First-principles data

Q: What does DFT (PBEsol) give for Cu2CdGeS3Se (Cm)?
A: The G$_{H}$ is 28.06 GPa, the Young's modulus (Voigt–Reuss–Hill average) is 75.00 GPa, the polycrystalline Poisson's ratio ν (Hill average) is 0.337, the aggregate compressional wave velocity V$_{P}$ is 4.758 km/s and the S-wave velocity of the polycrystalline material is 2.362 km/s.

Q: What does DFT (r2SCAN) give for In$_{4}$Au$_{5}$AgSb$_{4}$ (P$\bar{1}$, no. 2)?
A: The a is 6.863 Å, the lattice constant b is 6.875 Å, the c-axis lattice parameter is 8.233 Å, the mass density is 10.02 g/cc, the mean NN distance is 2.751 Å and the shortest In–neighbor distance in the first coordination shell is 2.770 Å.